Simulation summary

According to DFT-PBEsol, the band of the skeletal bend at Al bonded to C and three O (mixed with the rock of CH3 bonded to C; one mode per cell) at the reacting site after the step O-SiMe3* + [AlMe2(OiPr)]2 → O-Al2Me3(OiPr)2* + SiMe4 (earlier: SiMe3(NMe2) binds at O-H and loses NMe2 as HNMe2) on α-cristobalite SiO2(101) with 4.9 single silanols per nm² (1.6 nm² cell) (remark: not checked against measurements; the product may have lower forms; less sure, as it couples to atoms that were held; rough, from few k-points) has an infrared intensity (per cell, summed over both in-plane directions) of 19 km/mol.

According to r2SCAN+rVV10, the band of the scissor of BH2 bonded to C and Si (one mode per cell) at the reacting site after the step BH3(g) → BH2* + H* (at the two atoms of one dimer (bare Si and bare C)) on clean (2 × 1) Si(001) surface (2.4 nm² cell) (remark: not checked against measurements; the product may have lower forms) has an infrared intensity (per cell, field normal to the surface) of 9.6 km/mol.